Al2 Bi1 In3 Sb4 (space group R3m), (11-20) slab; r2SCAN+rVV10; surface energy 0.58 J/m²
InAl3O6 (space group Pna21), (011) surface; r²SCAN (remark: may be polar); surface energy 1.28 J/m²
Fe1 Li1 O4 Pt1 (space group Imma), (101) slab; r²SCAN (remark: may be polar); surface energy 1.32 J/m²
Al5 Hf1 Si1 Zr1 (space group Imm2), (001) slab; r²SCAN; surface energy 1.65 J/m²
Ge1 Nb5 Sb2 (space group I4/mcm), (001) slab; r2SCAN+rVV10; surface energy 1.86 J/m²
Zn(OH)2·H2O (space group P31c), (10-12) slab; r²SCAN (remark: perhaps lowered by a distortion); surface energy 0.38 J/m²
In1 Se2 Y1 (space group R-3m), (0001) slab; r2SCAN+rVV10; surface energy 0.23 J/m²
Cs2CdGeTe4 (space group Pca21), (101) surface; r2SCAN+rVV10; surface energy 0.33 J/m²